Calculated properties

r²SCAN, on the structure from r²SCANh, of the electrons alone, at long wavelengths run on silver(I) sulfide (Ag2S) in #63 finished: refractive index in r2SCAN = 2.849, birefringence in r2SCAN = 0.298 [experiment: Ag2S (P21/c): refractive index 3.55 (at 589 nm, only one index listed)]